DFT results

gas-phase reaction CHCl3 → CCl3 + H by ωB97M-V//PBE0-D3(BJ) -> enthalpy of bond dissociation at 298 K 389.9 kJ mol⁻¹, ΔG_rxn at 298 K and 1 bar 354 kJ mol⁻¹, ΔG_rxn at 500 K and 1 bar 328 kJ mol⁻¹, ΔG_rxn at 700 K and 1 bar 302 kJ mol⁻¹
the gas-phase reaction SbMe2(OEt) → SbMe2 + OEt by r²SCAN-D4//PBE0-D3(BJ) (remark: not checked against measurements) -> enthalpy of bond dissociation at 298 K 270.9 kJ mol⁻¹